Computed values

B3LYP-D4/C-PCM run on first transition state of Sc-N bond breaking in the wet etching of ScN by aqueous HF₂⁻ (cluster model Sc(OH)F(H₂O)-NHSc(OH)₂(H₂O)), 3 further explicit waters, etchant at 1 mol/L, a path on which the metal first binds the new group; at this point: Sc-F forms finished: Sc-N distance (bond to the leaving group) = 2.175 Å, magnitude of the imaginary frequency = 130 cm-1, Sc-F distance (forming bond) = 2.770 Å, angle between the forming bond and the bond to the leaving group = 73 degrees